Q: What does HISS give for the (100) surface of AlBP2 [Pmn21] (12.1 Å film)?
A: The calculated minimum direct energy gap is 2.796 eV.

Task: estimate the HSE06+D3 result for a 2D sheet of Zr2HfS6 [P-31m, trigonal] (1 layer thick).
Answer: calculated minimum direct energy gap 2.566 eV

Task: estimate the HSE06+D3(BJ) result for a 2D sheet of In2Sb2Se3Te3 [C2/m, monoclinic] (2 layers thick).
Answer: calculated minimum direct energy gap 1.203 eV

Task: estimate the r2SCAN+D3(BJ) result for the (110) surface of Ba4SbBr5 [C2/m] (19.0 Å film).
Answer: calculated minimum direct energy gap 1.792 eV

Task: estimate the r2SCAN+D3(BJ) result for a 2D sheet of ZrHfSSe3 [Cm, monoclinic] (1 layer thick).
Answer: calculated minimum direct energy gap 0.961 eV

Task: estimate the HISS result for the Hg2SiTe4(1 0 1) surface [I-42m, tetragonal] (5.6 Å slab).
Answer: calculated minimum direct energy gap 2.584 eV

Q: What does HSE06 give for the (11-20) surface of Cd2Zn2Se3Te [R3m] (8.4 Å film)?
A: The calculated minimum direct energy gap is 2.279 eV.

Q: What does vdW-DF2 give for GaIn4P4As [I-4m2, tetragonal]?
A: The calculated minimum direct energy gap is 0.296 eV.